Calculated properties

compound	system	method	remark	result
amorphous Si3N4 with 4.3 NH2 and 4.3 NH per nm²	Mo(CO)6 adsorbed on a full inhibitor layer of acetic acid (bound by AcOH + NH2* → C2H3O2* + NH3; 4.3 per nm²), 1.16 nm² cell, gas at 10 Pa	transition-state theory on rev-vdW-DF2//r2SCAN+rVV10	not checked against measurements; one patch of a glass that a learned potential made; the slab has a lower form; with estimated vibrations	log10(equilibrium coverage) of the molecularly adsorbed species at 250 °C, as a fraction of sites and with reactions neglected -8.5
W(110) (clean surface)	isopropoxodimethylaluminium adsorbed on a full inhibitor layer of aniline (bound by aniline → C6H6N* + ½ H2; 2.0 per nm²), less one molecule per cell,, 1.48 nm² cell, gas at 10 Pa	transition-state theory on r2SCAN+rVV10	not checked against measurements; with estimated vibrations	log10(equilibrium coverage) of the molecularly adsorbed species at 250 °C, as a fraction of sites and with reactions neglected 0.0
non-crystalline Al2O3 with 7.2 surface OH groups per square nanometer	trimethylaluminium adsorbed on a full inhibitor layer of bis(dimethylamino)dimethylsilane (bound by SiMe2(NMe2)2 + H* → SiC4H12N* + C2H7N; 1.8 per nm²), less one molecule per cell,, 1.11 nm² cell, gas at 10 Pa	transition-state theory on optB88-vdW//r2SCAN+rVV10	not checked against measurements; one patch of a glass that a learned potential made; the slab has a lower form; with estimated vibrations	log10(equilibrium coverage) of the molecularly adsorbed species at 250 °C, as a fraction of sites and with reactions neglected 0.0
non-crystalline SiO2 with 4.1 surface OH groups per square nanometer	MoO2Cl2 adsorbed on a full inhibitor layer of CF3COOH (bound by CF3COOH + OH* → C2O2F3* + H2O; 3.4 per nm²), 1.45 nm² cell, gas at 10 Pa	transition-state theory on HSE06-D3(BJ)//r2SCAN+rVV10	not checked against measurements; one patch of a glass that a learned potential made; the slab has a lower form; with estimated vibrations	log10(equilibrium coverage) of the molecularly adsorbed species at 400 °C, as a fraction of sites and with reactions neglected -10.2
pristine (100) surface of TiN	MoF6 adsorbed on a full inhibitor layer of aniline (bound by aniline → C6H6N* + ½ H2; 4.5 per nm²), 1.78 nm² cell, gas at 10 Pa	transition-state theory on rev-vdW-DF2//r2SCAN+rVV10	not checked against measurements; it binds more strongly between the inhibitors; the adsorbed precursor is ionized, so this holds only at about one per cell; with estimated vibrations	log10(equilibrium coverage) of the molecularly adsorbed species at 400 °C, as a fraction of sites and with reactions neglected -5.5
amorphous HfO2 with 6.7 OH per nm²	diethyl disulfide adsorbed, 1.19 nm² cell, gas at 10 Pa	transition-state theory on r2SCAN+rVV10	not checked against measurements; one patch of a glass that a learned potential made	log10(equilibrium coverage) of the molecularly adsorbed species at 250 °C, as a fraction of sites and with reactions neglected -2.0
Ru(0001) (clean surface)	trichloro(cyclopentadienyl)hafnium adsorbed on a full inhibitor layer of acetylacetone (enol) (bound by Hacac → C5H7O2* + ½ H2; 2.5 per nm²), 1.57 nm² cell, gas at 10 Pa	transition-state theory on optB88-vdW//r2SCAN+rVV10	not checked against measurements; with estimated vibrations	log10(equilibrium coverage) of the molecularly adsorbed species at 250 °C, as a fraction of sites and with reactions neglected -6.5
clean C54-TiSi2(001)	tetrakis(dimethylamido)hafnium adsorbed on a full inhibitor layer of 3-hexyne (bound by hexyne → C6H9* + H*; 2.6 per nm²), less one molecule per cell,, 1.57 nm² cell, gas at 10 Pa	transition-state theory on optB88-vdW//r2SCAN+rVV10	not checked against measurements; the slab has a lower form; with estimated vibrations	log10(equilibrium coverage) of the molecularly adsorbed species at 250 °C, as a fraction of sites and with reactions neglected -2.5
amorphous WO3 with 4.1 OH/nm² (model of the native oxide on W)	tetrakis(dimethylamido)hafnium adsorbed on a full inhibitor layer of (dimethylamino)trimethylsilane (bound by SiMe3(NMe2) + H* → SiC3H9* + C2H7N; 2.7 per nm²), 1.46 nm² cell, gas at 10 Pa	transition-state theory on rev-vdW-DF2//r2SCAN+rVV10	not checked against measurements; one patch of a glass that a learned potential made; with estimated vibrations	log10(equilibrium coverage) of the molecularly adsorbed species at 250 °C, as a fraction of sites and with reactions neglected -10.7
Cu(111) (clean surface)	SiH4 adsorbed, 0.88 nm² cell, gas at 10 Pa	transition-state theory on rev-vdW-DF2//r2SCAN+rVV10	this method missed its lab check on desorption	log10(equilibrium coverage) of the molecularly adsorbed species at 250 °C, as a fraction of sites and with reactions neglected -9.1
amorphous MoO3 surface bearing 4.1 OH groups per square nanometer, a model of the native oxide on Mo metal	H2O adsorbed on a full inhibitor layer of (dimethylamino)trimethylsilane (bound by SiMe3(NMe2) + H* → SiC3H9* + C2H7N; 2.7 per nm²), 1.46 nm² cell, gas at 10 Pa	transition-state theory on r2SCAN+rVV10	this method missed its lab check on layers' densities and losses; one patch of a glass that a learned potential made	log10(equilibrium coverage) of the molecularly adsorbed species at 250 °C, as a fraction of sites and with reactions neglected -7.8
pristine (110) surface of NiAl	H2 adsorbed, 0.92 nm² cell, gas at 10 Pa	transition-state theory on rev-vdW-DF2//r2SCAN+rVV10	not checked against measurements	log10(equilibrium coverage) of the molecularly adsorbed species at 250 °C, as a fraction of sites and with reactions neglected -10.8
bare WC(0001), ending in W	H2 adsorbed, 0.88 nm² cell, gas at 10 Pa	transition-state theory on optB88-vdW//r2SCAN+rVV10	not checked against measurements	log10(equilibrium coverage) of the molecularly adsorbed species at 250 °C, as a fraction of sites and with reactions neglected -6.2
Mo(110) (clean surface)	tetrakis(dimethylamido)hafnium adsorbed on a full inhibitor layer of (dimethylamino)trimethylsilane (bound by SiMe3(NMe2) → SiC5H14N* + ½ H2; 2.0 per nm²), 1.54 nm² cell, gas at 10 Pa	transition-state theory on r2SCAN+rVV10	not checked against measurements; with estimated vibrations	log10(equilibrium coverage) of the molecularly adsorbed species at 250 °C, as a fraction of sites and with reactions neglected -10.0
Pt(111) (clean surface)	MoO2Cl2 adsorbed on a full inhibitor layer of 3-hexyne (bound by hexyne → C6H9* + ½ H2; 3.0 per nm²), less one molecule per cell,, 1.67 nm² cell, gas at 10 Pa	transition-state theory on optB88-vdW//r2SCAN+rVV10	not checked against measurements; with estimated vibrations	log10(equilibrium coverage) of the molecularly adsorbed species at 400 °C, as a fraction of sites and with reactions neglected -4.6